orthorhombic Ca₂Zn₅Ge₃ in Ibam was studied in r²SCAN, where its Drude plasma frequency equals 3.27 eV, its r.m.s. Fermi speed equals 6.75 ×10⁵ m/s, its ρ_0 × λ equals 33.3 ×10⁻¹⁶ Ω m², its ω_p,min equals 1.84 eV, its ω_p,max equals 4.14 eV and its electrical resistivity times electron mean free path (ρ·λ) for transport along the best axis equals 21.4 ×10⁻¹⁶ Ω m².
tetragonal Sc₃Au₄In in P4/mmm was studied in r²SCAN, where its Drude plasma frequency equals 4.82 eV, its r.m.s. Fermi speed equals 5.96 ×10⁵ m/s, its ρ_0 × λ equals 13.1 ×10⁻¹⁶ Ω m², its ω_p,min equals 4.75 eV, its ω_p,max equals 4.86 eV and its electrical resistivity times electron mean free path (ρ·λ) for transport along the best axis equals 13.1 ×10⁻¹⁶ Ω m².
VW2Al in P42/mmc was studied in r²SCAN, where its Drude plasma frequency equals 2.40 eV, its r.m.s. Fermi speed equals 2.87 ×10⁵ m/s, its ρ_0 × λ equals 27.1 ×10⁻¹⁶ Ω m², its ω_p,min equals 2.10 eV, its ω_p,max equals 2.90 eV and its electrical resistivity times electron mean free path (ρ·λ) for transport along the best axis equals 19.4 ×10⁻¹⁶ Ω m².
FePt5Ga2 in Cmmm was studied in r²SCAN, where its Drude plasma frequency equals 2.48 eV, its r.m.s. Fermi speed equals 3.65 ×10⁵ m/s, its ρ_0 × λ equals 31.4 ×10⁻¹⁶ Ω m², its ω_p,min equals 2.20 eV, its ω_p,max equals 2.68 eV and its electrical resistivity times electron mean free path (ρ·λ) for transport along the best axis equals 29.1 ×10⁻¹⁶ Ω m².
Within r2SCAN+rVV10, NiCoMnS3 in P21/m is found to have a Drude plasma frequency of 1.56 eV, a r.m.s. Fermi speed of 2.43 ×10⁵ m/s, a ρ_0 × λ of 51.9 ×10⁻¹⁶ Ω m², an ω_p,min of 0.27 eV, an ω_p,max of 1.99 eV and an electrical resistivity times electron mean free path (ρ·λ) for transport along the best axis of 32.4 ×10⁻¹⁶ Ω m².
orthorhombic TiCoPtCu in Pmmm was studied in r²SCAN, where its Drude plasma frequency equals 2.72 eV, its r.m.s. Fermi speed equals 3.67 ×10⁵ m/s, its ρ_0 × λ equals 29.6 ×10⁻¹⁶ Ω m², its ω_p,min equals 2.64 eV, its ω_p,max equals 2.83 eV and its electrical resistivity times electron mean free path (ρ·λ) for transport along the best axis equals 24.3 ×10⁻¹⁶ Ω m².
tetragonal Fe₂Rh₄InAl in P4/mmm was studied in r²SCAN, where its Drude plasma frequency equals 4.52 eV, its r.m.s. Fermi speed equals 5.09 ×10⁵ m/s, its ρ_0 × λ equals 16.4 ×10⁻¹⁶ Ω m², its ω_p,min equals 4.25 eV, its ω_p,max equals 5.01 eV and its electrical resistivity times electron mean free path (ρ·λ) for transport along the best axis equals 12.8 ×10⁻¹⁶ Ω m².
Within r²SCAN, orthorhombic Nb₆Ru₅Cu in Immm is found to have a Drude plasma frequency of 4.26 eV, a r.m.s. Fermi speed of 3.47 ×10⁵ m/s, a ρ_0 × λ of 10.7 ×10⁻¹⁶ Ω m², an ω_p,min of 4.00 eV, an ω_p,max of 4.38 eV and an electrical resistivity times electron mean free path (ρ·λ) for transport along the best axis of 9.73 ×10⁻¹⁶ Ω m².
Within r²SCAN, hexagonal ScMn₆P₄ in P6̄m2 is found to have a Drude plasma frequency of 1.66 eV, a r.m.s. Fermi speed of 1.83 ×10⁵ m/s, a ρ_0 × λ of 34.9 ×10⁻¹⁶ Ω m², an ω_p,min of 1.58 eV, an ω_p,max of 1.81 eV and an electrical resistivity times electron mean free path (ρ·λ) for transport along the best axis of 28.4 ×10⁻¹⁶ Ω m².
monoclinic Ba₆Pd₂HBr₃ in C2/m was studied in r2SCAN+rVV10, where its Drude plasma frequency equals 2.36 eV, its r.m.s. Fermi speed equals 3.38 ×10⁵ m/s, its ρ_0 × λ equals 31.6 ×10⁻¹⁶ Ω m², its ω_p,min equals 1.45 eV, its ω_p,max equals 2.72 eV and its electrical resistivity times electron mean free path (ρ·λ) for transport along the best axis equals 23.6 ×10⁻¹⁶ Ω m².
orthorhombic Ni₂RhSe₄ in Imma was studied in r²SCAN, where its Drude plasma frequency equals 2.78 eV, its r.m.s. Fermi speed equals 3.40 ×10⁵ m/s, its ρ_0 × λ equals 23.2 ×10⁻¹⁶ Ω m², its ω_p,min equals 2.52 eV, its ω_p,max equals 3.22 eV and its electrical resistivity times electron mean free path (ρ·λ) for transport along the best axis equals 17.6 ×10⁻¹⁶ Ω m².
Within r²SCAN, tetragonal YNiRuSi₂ in I4̄m2 is found to have a Drude plasma frequency of 4.15 eV, a r.m.s. Fermi speed of 4.69 ×10⁵ m/s, a ρ_0 × λ of 14.9 ×10⁻¹⁶ Ω m², an ω_p,min of 3.67 eV, an ω_p,max of 4.96 eV and an electrical resistivity times electron mean free path (ρ·λ) for transport along the best axis of 11.8 ×10⁻¹⁶ Ω m².
Within r²SCAN, ScCuAg in P4/nmm is found to have a Drude plasma frequency of 4.03 eV, a r.m.s. Fermi speed of 5.57 ×10⁵ m/s, a ρ_0 × λ of 17.5 ×10⁻¹⁶ Ω m², an ω_p,min of 3.27 eV, an ω_p,max of 4.37 eV and an electrical resistivity times electron mean free path (ρ·λ) for transport along the best axis of 14.7 ×10⁻¹⁶ Ω m².
tetragonal Sc₂Rh₄InGa in P4/mmm was studied in r²SCAN, where its Drude plasma frequency equals 2.94 eV, its r.m.s. Fermi speed equals 5.96 ×10⁵ m/s, its ρ_0 × λ equals 36.3 ×10⁻¹⁶ Ω m², its ω_p,min equals 2.87 eV, its ω_p,max equals 3.07 eV and its electrical resistivity times electron mean free path (ρ·λ) for transport along the best axis equals 32.7 ×10⁻¹⁶ Ω m².
Within r²SCAN, Ce2NiO2Se2 in P-4m2 is found to have a Drude plasma frequency of 1.07 eV, a r.m.s. Fermi speed of 1.00 ×10⁵ m/s, a ρ_0 × λ of 51.4 ×10⁻¹⁶ Ω m², an ω_p,min of 0.64 eV, an ω_p,max of 1.23 eV and an electrical resistivity times electron mean free path (ρ·λ) for transport along the best axis of 39.6 ×10⁻¹⁶ Ω m².
tetragonal La₂RuRh₃As₄ in P4̄m2 was studied in r²SCAN, where its Drude plasma frequency equals 3.14 eV, its r.m.s. Fermi speed equals 4.11 ×10⁵ m/s, its ρ_0 × λ equals 21.8 ×10⁻¹⁶ Ω m², its ω_p,min equals 1.72 eV, its ω_p,max equals 3.65 eV and its electrical resistivity times electron mean free path (ρ·λ) for transport along the best axis equals 16.3 ×10⁻¹⁶ Ω m².
cubic Rb₂CrBr₆ in Fm3̄m was studied in r2SCAN+U+rVV10, where its Drude plasma frequency equals 1.70 eV, its r.m.s. Fermi speed equals 2.13 ×10⁵ m/s and its ρ_0 × λ equals 36.9 ×10⁻¹⁶ Ω m².
Within r²SCAN, monoclinic AgAu₈Ge₂ in C2/m is found to have a Drude plasma frequency of 4.93 eV, a r.m.s. Fermi speed of 7.37 ×10⁵ m/s, a ρ_0 × λ of 15.9 ×10⁻¹⁶ Ω m², an ω_p,min of 4.49 eV, an ω_p,max of 5.17 eV and an electrical resistivity times electron mean free path (ρ·λ) for transport along the best axis of 14.9 ×10⁻¹⁶ Ω m².
orthorhombic LaAg₃In₂ in Cmmm was studied in r²SCAN, where its Drude plasma frequency equals 5.05 eV, its r.m.s. Fermi speed equals 7.38 ×10⁵ m/s, its ρ_0 × λ equals 14.9 ×10⁻¹⁶ Ω m², its ω_p,min equals 4.69 eV, its ω_p,max equals 5.64 eV and its electrical resistivity times electron mean free path (ρ·λ) for transport along the best axis equals 12.0 ×10⁻¹⁶ Ω m².
Within r2SCAN+rVV10, La2YScSb4 in P2/m is found to have a Drude plasma frequency of 1.63 eV, a r.m.s. Fermi speed of 5.24 ×10⁵ m/s, a ρ_0 × λ of 100 ×10⁻¹⁶ Ω m², an ω_p,min of 1.55 eV, an ω_p,max of 1.78 eV and an electrical resistivity times electron mean free path (ρ·λ) for transport along the best axis of 86.9 ×10⁻¹⁶ Ω m².
tetragonal Ti₄Ni₁₅Zn in P4/mmm was studied in r²SCAN, where its Drude plasma frequency equals 2.33 eV, its r.m.s. Fermi speed equals 3.16 ×10⁵ m/s, its ρ_0 × λ equals 36.8 ×10⁻¹⁶ Ω m², its ω_p,min equals 1.76 eV, its ω_p,max equals 2.57 eV and its electrical resistivity times electron mean free path (ρ·λ) for transport along the best axis equals 28.2 ×10⁻¹⁶ Ω m².
YNi2In5 in Immm was studied in r²SCAN, where its Drude plasma frequency equals 4.55 eV, its r.m.s. Fermi speed equals 6.97 ×10⁵ m/s, its ρ_0 × λ equals 17.5 ×10⁻¹⁶ Ω m², its ω_p,min equals 4.09 eV, its ω_p,max equals 4.88 eV and its electrical resistivity times electron mean free path (ρ·λ) for transport along the best axis equals 15.9 ×10⁻¹⁶ Ω m².
tetragonal Y₂Cu₄Zn₃Al in P4̄m2 was studied in r²SCAN, where its Drude plasma frequency equals 5.72 eV, its r.m.s. Fermi speed equals 6.20 ×10⁵ m/s, its ρ_0 × λ equals 9.76 ×10⁻¹⁶ Ω m², its ω_p,min equals 4.32 eV, its ω_p,max equals 6.31 eV and its electrical resistivity times electron mean free path (ρ·λ) for transport along the best axis equals 7.99 ×10⁻¹⁶ Ω m².
Within r²SCAN, orthorhombic Sc₆RhIn₅ in Cmmm is found to have a Drude plasma frequency of 2.13 eV, a r.m.s. Fermi speed of 2.69 ×10⁵ m/s, a ρ_0 × λ of 34.2 ×10⁻¹⁶ Ω m², an ω_p,min of 1.89 eV, an ω_p,max of 2.26 eV and an electrical resistivity times electron mean free path (ρ·λ) for transport along the best axis of 28.9 ×10⁻¹⁶ Ω m².
ZrPd5 in Cmmm was studied in r²SCAN, where its Drude plasma frequency equals 4.06 eV, its r.m.s. Fermi speed equals 5.90 ×10⁵ m/s, its ρ_0 × λ equals 18.4 ×10⁻¹⁶ Ω m², its ω_p,min equals 3.62 eV, its ω_p,max equals 4.32 eV and its electrical resistivity times electron mean free path (ρ·λ) for transport along the best axis equals 16.4 ×10⁻¹⁶ Ω m².
cubic V₆InSb in Pm3̄ was studied in r²SCAN, where its Drude plasma frequency equals 0.58 eV, its r.m.s. Fermi speed equals 1.23 ×10⁵ m/s and its ρ_0 × λ equals 195 ×10⁻¹⁶ Ω m².
hexagonal PdAuGa in P6̄2m was studied in r²SCAN, where its Drude plasma frequency equals 5.65 eV, its r.m.s. Fermi speed equals 10.3 ×10⁵ m/s, its ρ_0 × λ equals 16.2 ×10⁻¹⁶ Ω m², its ω_p,min equals 5.45 eV, its ω_p,max equals 6.03 eV and its electrical resistivity times electron mean free path (ρ·λ) for transport along the best axis equals 13.9 ×10⁻¹⁶ Ω m².
tetragonal NiPd₄Cu in P4/mmm was studied in r²SCAN, where its Drude plasma frequency equals 6.24 eV, its r.m.s. Fermi speed equals 5.62 ×10⁵ m/s, its ρ_0 × λ equals 8.48 ×10⁻¹⁶ Ω m², its ω_p,min equals 5.63 eV, its ω_p,max equals 6.53 eV and its electrical resistivity times electron mean free path (ρ·λ) for transport along the best axis equals 7.43 ×10⁻¹⁶ Ω m².
Within r²SCAN, tetragonal MnFeRh₆ in P4/mmm is found to have a Drude plasma frequency of 5.00 eV, a r.m.s. Fermi speed of 3.90 ×10⁵ m/s, a ρ_0 × λ of 8.38 ×10⁻¹⁶ Ω m², an ω_p,min of 4.62 eV, an ω_p,max of 5.18 eV and an electrical resistivity times electron mean free path (ρ·λ) for transport along the best axis of 8.04 ×10⁻¹⁶ Ω m².
monoclinic Cs₂Mn₃PuF₁₂ in C2/m was studied in r2SCAN+U, where its Drude plasma frequency equals 0.89 eV, its r.m.s. Fermi speed equals 0.99 ×10⁵ m/s, its ρ_0 × λ equals 121 ×10⁻¹⁶ Ω m², its ω_p,min equals 0.06 eV, its ω_p,max equals 1.11 eV and its electrical resistivity times electron mean free path (ρ·λ) for transport along the best axis equals 82.0 ×10⁻¹⁶ Ω m².
Within r²SCAN, orthorhombic La₂RuIn in Amm2 is found to have a Drude plasma frequency of 3.35 eV, a r.m.s. Fermi speed of 4.21 ×10⁵ m/s, a ρ_0 × λ of 19.2 ×10⁻¹⁶ Ω m², an ω_p,min of 2.44 eV, an ω_p,max of 3.74 eV and an electrical resistivity times electron mean free path (ρ·λ) for transport along the best axis of 15.2 ×10⁻¹⁶ Ω m².
Within r²SCAN, Ba5MgIn4 in P4/mmm is found to have a Drude plasma frequency of 3.45 eV, a r.m.s. Fermi speed of 4.92 ×10⁵ m/s, a ρ_0 × λ of 22.1 ×10⁻¹⁶ Ω m², an ω_p,min of 2.22 eV, an ω_p,max of 3.93 eV and an electrical resistivity times electron mean free path (ρ·λ) for transport along the best axis of 17.5 ×10⁻¹⁶ Ω m².